Compound  Space group  Theory  Bulk modulus B0 [GPa]
La23GdCu7MnO48  Cm, monoclinic  r²SCAN+U  128